{"formula": "a Ge vacancy near the interface of pseudomorphic Si0.5Ge0.5 on Si(001)", "case": "0.7 Å into the Si0.5Ge0.5 from interface 1, at a site bonded to 1 Ge + 3 Si", "xc": "TASK", "remark": "one site in one model; a nearby site is lower; a lower state of another sort isn't counted; includes a wider rearrangement of the stack; the same calculation in HSE06 missed its lab check", "U_eff (q = -1) [eV]": -0.04}
{"formula": "bond scission in a free Cu(NH2) molecule yielding Cu and NH2", "xc": "B2GP-PLYP-D3(BJ)//ωB97X-D3(BJ)", "remark": "not checked against measurements", "bond dissociation energy D_0 [eV]": 2.54}
{"formula": "amorphous phase of In-Ga-Zn-O with 4:2:3 cation stoichiometry", "case": "O atom (bonded to 2 In and 1 Ga; to 3 In and 1 Ga without the defect; 3.71 Å from the defect) at interstitial H (charge +1; as a hydroxyl; nearest metals Zn at 2.4 Å, In at 2.5 Å, Zn at 2.6 Å, In at 2.7 Å and Ga at 3.0 Å)", "xc": "r2SCAN", "remark": "not checked against measurements; a learned potential made the glass; without the cell's charged background, about 0.2 eV higher per unit of positive charge; with the core hole its sign may differ", "initial-state O 1s binding energy relative to the average for oxygen in the defect-free film [eV]": -0.08, "initial-state contribution to the O 1s binding energy shift, referenced to the same atom with no defect present [eV]": 0.11}
{"formula": "wz-GaN:Zn,Zr with 16.7% Zn and 16.7% Zr as percentages of all cation sites", "case": "(0001) film, εxx = εyy = -2%, single SQS cell (Ga32Zn8Zr8N48)", "xc": "r²SCAN+rVV10", "mean Z*⊥(N), perpendicular to c [e]": -2.77, "Z*33(N), mean, with axis 3 along c [e]": -2.93}